crystal; case; functional; remark; quadrupole coupling C_Q of ¹¹⁵In [MHz]
glassy InGaZnO4; "In atom (bonded to 6 O; 3.20 Å from the defect) at an O vacancy holding one H (charge -1; as H on metal; the missing O was bonded to 1 In and 3 Zn; nearest metals In at 1.4 Å, Zn at 2.2 Å, Zn at 2.4 Å, Zn at 3.0 Å and In at 3.2 Å)"; LAK on r2SCAN geometries; "such values missed their lab check, which had only other elements; a learned potential made the glass; metals trap two of the electrons, and in HSE06 such forms are almost never as stable as charge +1; includes a lasting rearrangement of the glass"; -116